DFT results

HSE06 on r²SCAN geometries predicts that an O atom (bonded to 2 Ga and 1 Zn; to 1 Ga and 3 Zn without the defect; 1.74 Å from the defect) at an O vacancy (charge +2; the missing O was bonded to 1 In, 1 Ga and 1 Zn; nearest metals Ga at 2.0 Å, Zn at 2.1 Å, In at 2.3 Å, Ga at 2.6 Å and Ga at 3.3 Å) in InGaZnO4 in a low-density amorphous state at 5.53 g/cm³ (remark: such values missed their lab check; a learned potential made the glass; includes a lasting rearrangement of the glass) has a nuclear quadrupole coupling constant C_Q of ¹⁷O of 5.50 MHz.